DFT results

formula  space group  system  functional  remark  bulk elastic modulus [GPa]
trigonal Hf2TiS3Se3  P3m1  -  PET-OMAD-S+D3(BJ) (machine-learned potential)  -  48
rhombohedral lead tin bromide (PbSnBr6)  R3  -  PBE+D3  -  13
rhombohedral LaNi2BO6  R32  -  MACE-MPA-0 (machine-learned potential)  doubtful: it relaxed to a cell whose proportions differ from the given one's by over 8%  127
tetragonal PtCdSeTe  P4/mmm  -  PET-OMAD-S (machine-learned potential)  -  97
monoclinic titanium platinum nickel silicide (TiPt2NiSi4)  Pm  -  PET-OMat-S (machine-learned potential)  -  151
monoclinic calcium zinc oxide (CaZn3O4)  C2/m  -  rigid-ion Morse (force field)  -  127
B2 AlRh  -  in the unit cell of MnRh  r2SCAN+rVV10  -  179
HfZrTiSe6  P3m1  -  MACE-MPA-0 (machine-learned potential)  -  85
monoclinic Cd6STe5  Cm  -  PET-OMat-S (machine-learned potential)  -  37
AuGaTe2  R3m  -  PET-OMat-S (machine-learned potential)  -  41
rhombohedral intermetallic Mn2Co4GaSn  R-3m  -  MACE-MPA-0 (machine-learned potential)  -  165
CdBe3Te4  P-43m  -  SevenNet-l3i5 (machine-learned potential)  -  44